DFT results

Hf2Ti2VN5 (space group R-3m), neutral Hf-on-Ti antisite, 40-atom cell, from the pure elements by DFT-r2SCAN (remark: doubtful) => formation energy -0.19 eV
intermetallic Ca2Zn3 (space group Immm) by DFT-HSE06 => density of states within about 0.2 eV of the Fermi level 0.465 states/eV per atom